{"formula": "threefold-coordinated Si with two C and one N neighbours and an unpaired dangling bond, near the nitrided SiO2/4H-SiC(11-20) interface", "case": "0.6 Å into the 4H-SiC from interface 1, total charge 0, reaction: Si• + HCl → Si-Cl + H", "xc": "LC-ωPBE", "remark": "one path at one site in one model; the products have a lower arrangement; not checked against measurements", "final-state energy on the reaction path, measured from the unreacted neutral dangling bond and isolated HCl [eV]": 0.57}